At the DFT-r2SCAN level, boron interstitial near the heterointerface of an amorphous Al2O3 film on amorphous InGaZn4O7 (distance to interface 1 = 1.2 Å, in a-InGaZn4O7, CN(O) = 3 at q = +3, CN(O) = 3 at q = +1) (remark: one site in one model; a metastable level in HSE06; the glass itself may hold the carrier; includes a wider rearrangement of the stack; not converged with the cell's size; its depth differs with its charge; the same calculation in HSE06 missed its lab check) shows an ε(+2/+1) − E_VBM, a-InGaZn4O7 of 0.80 eV.
At the HISS level, near-interface Zn_Hf in an a-HfO2/a-InGaZn4O7 stack (layer: amorphous HfO2, distance from interface 1: 5.9 Å, bonded atoms: 6 O) (remark: one site in one model; a metastable level in HSE06; includes a wider rearrangement of the stack; involves a charge at which the stack's own anions bond to each other; not converged with the cell's size; the same calculation in HSE06 missed its lab check) shows an ε(0/-1) − E_VBM, a-InGaZn4O7 of 2.61 eV.